Simulation summary

| crystal | case | theory | remark | result |
|---|---|---|---|---|
| SiIOCH(CH3)2(ads) → SiOCH(CH3)2(ads) + I(ads) on C54-TiSi2(131) (Si/Ti termination, a < b < c) | - | rev-vdW-DF2 | not checked against measurements | ΔE_rxn (species adsorbed separately) -0.37 eV |
| amorphous Nb2O5 | reaction Nb-O + H2S → Nb-SH + H-O of one molecule with one Nb-O bond, at one 1.94 Å bond picked as typical, with the attacked Nb bonded to 7 O, and the leaving O to 2 Nb at an angle of 166° to the bond | r2SCAN on r2SCAN+rVV10 geometries | the same calculation in r2SCAN+rVV10 missed its lab check on reaction energies; a learned potential made the glass; other bonds change too; the search is unsure in glasses with a metal; the attacked bond doesn't fully break | net reaction energy E_rxn (reference: molecule in vacuum and empty glass matrix, negative values favorable) 0.72 eV |
| CpH(ads) → Cp(ads) + H(ads) on Al-terminated Ni2Al3(10-11) | - | rev-vdW-DF2 | not checked against measurements | ΔE_rxn (species adsorbed separately) -0.13 eV |
| the reaction TaCp2* + H* → Ta(Cp)* + CpH* on N-terminated ε-TaN(10-11) | - | RPBE//rev-vdW-DF2 | this method puts whole depositions too far uphill | ΔE_rxn (species adsorbed separately) 0.22 eV |
| reaction HCOOH* + Br* → HCOO* + HBr* on the Mo(111) surface | - | RPBE//rev-vdW-DF2 | not checked against measurements | ΔE_rxn (species adsorbed separately) 1.28 eV |
| Si(100)-(2×1):F with one F on each dimer atom | etch step (*Si)2(*SiF)SiF + F(g) → (*Si)2SiF2 + *SiF• (F• breaking the Si-Si dimer bond; biaxially strained by +2%), surface unit cell of 1.23 nm² | HSE06-D3(BJ)//r2SCAN+rVV10 | not checked against measurements | energy of reaction, separated reactants to product -3.89 eV |
| transfer of one hydrogen atom from adsorbed AlH(N(CH3)2) to the Al/Ru-terminated RuAl(110) surface (leaving adsorbed Al(N(CH3)2)) | - | r2SCAN+rVV10//rev-vdW-DF2 | this method puts whole depositions too far uphill; the slab's lower magnetic state isn't used | ΔE_rxn (species adsorbed separately) 0.10 eV |
| clean amorphous Al2O3 surface | ligand transfer O* + TiF4 → O-TiF3* + F*, which hands F to a top Al atom (originally bonded to 3 O), surface unit cell of 1.11 nm² | HSE06-D3(BJ)//r2SCAN+rVV10 | not checked against measurements; includes a rearrangement of the surface; one patch of a glass that a learned potential made | energy of reaction, separated reactants to product -2.71 eV |
| the reaction CH3O* → CH3* + O* on Mo/Si-terminated tetragonal MoSi2(110) | - | rev-vdW-DF2 | not checked against measurements | ΔE_rxn (species adsorbed separately) -0.79 eV |
| (101) face of α-cristobalite SiO2 carrying 4.9 NH2 per nm² | etch step (*O)SiF3 + HF(g) + HF(g) → *OH + HF(g) + SiF4(g) (HF breaking the last Si-O back bond, with a second HF as the proton's relay; once the site has reacted with 2 HF), 1.63 nm² supercell | HSE06-D3(BJ)//r2SCAN+rVV10 | not checked against measurements; the surface is metastable, as it has a lower form | energy of reaction for infinitely separated reactants and products 0.20 eV; energy of reaction for the most favourable site examined, with reactants and products at infinite separation 0.02 eV; reaction energy from separated reactants to adsorbed products -0.82 eV |
| the reaction TaF5* → TaF4* + F* on Al-terminated Al3Ta(110) precovered with 2.9 I per nm² | 1.4 nm² cell | optB88-vdW//rev-vdW-DF2 | this method puts whole depositions too far uphill; an adsorbed state may be short-lived | ΔE_rxn (species adsorbed separately) -0.12 eV |
| reaction NH3* → NH2* + H* on Ir(111) precovered with 1.9 hfac per nm² | 1.61 nm² cell, hfac: hexafluoroacetylacetonate | optB88-vdW//rev-vdW-DF2 | not checked against measurements; the layer rearranges into a higher form than its reference, and a lower one may exist | ΔE_rxn (species adsorbed separately) 0.53 eV |
| glassy HfSiO4 | reaction Si-O + HCl → Si-Cl + H-O of one molecule with one Si-O bond, lowest among the bonds of this kind examined | r2SCAN+rVV10 | this method missed its lab check on reaction energies; a learned potential made the glass; the search is unsure in glasses with a metal; the attacked bond doesn't fully break | net reaction energy E_rxn (reference: molecule in vacuum and empty glass matrix, negative values favorable) -0.64 eV |
| amorphous Si3N4 substrate covered with NH2 at 4.3 per nm² and NH at 4.3 per nm² | etch step (*N)2(*NH)SiF + HF(g) + HF(g) → (*N)(*NH)SiF2 + *NH + HF(g) (HF breaking the Si-N back bond (to *N), with a second HF as the proton's relay), Si center, neighbors before reaction F (1.61 Å), N (1.70 Å), N (1.78 Å) and N (1.82 Å), scission of the 1.78 Å bond, 1.16 nm² cell | rev-vdW-DF2//r2SCAN+rVV10 | not checked against measurements; its edge-sharing tetrahedra may be unusually reactive; one patch of a glass that a learned potential made; one site of one small amorphous model; the surface is metastable, as it has a lower form | energy of reaction for infinitely separated reactants and products -1.10 eV; reaction energy from separated reactants to adsorbed products -1.62 eV |
| reaction Ru(Me-amd)2(CO)2* → Ru(CH3NC(CH3)NCH2)(Me-amd)(CO)2* + H* on Ru/Si-terminated CsCl-type RuSi(110) | Me-amd: N,N'-dimethylacetamidinate | rev-vdW-DF2 | this method puts whole depositions too far uphill | ΔE_rxn (species adsorbed separately) -1.45 eV |
| Ni(tmeda)Cl2(ads) + Al(CH3)3(ads) → Ni(tmeda)Cl(ads) + Al(CH3)3Cl(ads) on NiAl(100) with Al termination | tmeda: tetramethylethylenediamine | r2SCAN+rVV10//rev-vdW-DF2 | this method puts whole depositions too far uphill; a bond is so stretched that an adsorbate may be little more than its pieces | ΔE_rxn (species adsorbed separately) -0.06 eV |
| otherwise clean GaP(110) | reaction CH3* + H* → CH4(g) (recombinative desorption) at two top atoms that face each other across a trough (Ga-CH3 and P-H), 1.25 nm² cell | RPBE//r2SCAN+rVV10 | not checked against measurements | reaction energy to the separated products -0.78 eV; ΔE to the adsorbed products (before desorption) -0.63 eV; gaseous product desorption energy -0.15 eV |
| reaction Al(Me-amd)I2* → Al(Me-amd)I* + I* on Al/Cu-terminated η2-CuAl(001) (axes b < c < a) | Me-amd: N,N'-dimethylacetamidinate | optB88-vdW//rev-vdW-DF2 | this method puts whole depositions too far uphill | ΔE_rxn (species adsorbed separately) -0.23 eV |
| CHCHCCHC* → CHCCHC* + CH* on Rh(100) | - | rev-vdW-DF2 | not checked against measurements | ΔE_rxn (species adsorbed separately) -0.61 eV |
| otherwise adsorbate-free GaAs(110) surface | reaction Ga(C2H5)2* → GaC2H5* + H* + C2H4(g) (β-hydride elimination; the group's β H atom goes to a surface Ga atom that is three or more bonds from its site) at two bonded surface atoms (Ga-H and As-Ga(C2H5)2), surface cell area 1.35 nm² | RPBE//r2SCAN+rVV10 | not checked against measurements | ΔE_rxn (separated products) 0.80 eV; reaction energy, final state = products on the surface before desorption 0.77 eV; product desorption energy 0.03 eV |
| reaction Zr(CH3)2Cp2* → Zr(CH3)2(Cp)* + (Cp)* on Si-terminated ZrSi2(021) (axes c < a < b) | - | rev-vdW-DF2 | this method puts whole depositions too far uphill | ΔE_rxn (species adsorbed separately) -0.30 eV |
| the reaction Hacac* → acac* + H* on Ni/Si-terminated NiSi(010) (axes b < a < c) | Hacac: acetylacetone (enol), acac: acetylacetonate | optB88-vdW//rev-vdW-DF2 | not checked against measurements | ΔE_rxn (species adsorbed separately) -1.02 eV |
| reaction Si2H6* → 2 SiH3* on Ru(10-15) precovered with 2.4 Me-amd per nm² | 1.69 nm² cell, Me-amd: N,N'-dimethylacetamidinate | RPBE//rev-vdW-DF2 | not checked against measurements; an adsorbate has partly split; an adsorbed state may be short-lived; it may split as it lands | ΔE_rxn (species adsorbed separately) -1.23 eV |
| surface reaction Zr(C2H5)Br3* → Zr(C2H4)Br3* + H* on aluminum-terminated D023-ZrAl3(110) | - | rev-vdW-DF2 | this method puts whole depositions too far uphill | ΔE_rxn (species adsorbed separately) -0.03 eV |